DFT results

1. Cs2 F5 O1 P1 (I4mm): PBEsol electron effective mass 0.54 electron masses
2. Cs2 H2 S1 (C2/c): PBEsol electron effective mass 0.47 electron masses
3. Ca2 Pd1 Se1 (R-3m): LDA+SOC electron effective mass 0.11 electron masses
4. B1 Ga3 P4 (P-4m2): r2SCAN electron effective mass 0.35 electron masses
5. Ag1 Al1 Ge1 Se4 (I-4): r2SCAN electron effective mass 0.22 electron masses
6. ordered Sb2Te2.75S0.25 (Pm): rVV10 electron effective mass 0.22 electron masses
7. Li1 Na1 Rb2 Se2 (P-4m2): r2SCAN electron effective mass 0.27 electron masses
8. SrCaCl4 (P4/nmm), 2 + 2 superlattice: LDA (remark: doubtful) electron effective mass 0.80 electron masses
9. Bi1 Mg4 N6 Sb1 (Cm): r2SCAN+D3(BJ) electron effective mass 0.23 electron masses
10. Hg1 Mn1 Se1 Te1 (Cm): HISS electron effective mass 0.11 electron masses
11. Cd2 Cl7 Na3 (I4/mmm): TASK electron effective mass 0.56 electron masses
12. Ga1 Nb1 Pt1 (F-43m): PBEsol electron effective mass 0.11 electron masses
13. zinc silicon nitride (ZnSiN2) (R3m): BLYP+D3(BJ) electron effective mass 0.25 electron masses
14. Ag1 Pb1 Rh1 S4 (Imma): TASK electron effective mass 0.65 electron masses
15. ordered Cs0.75K0.25Au (Pm-3m): r2SCAN electron effective mass 0.38 electron masses
16. Ag1 Au1 S4 (P2/c): PBEsol (remark: doubtful: the gap is so narrow that the bands may be inverted) electron effective mass 0.26 electron masses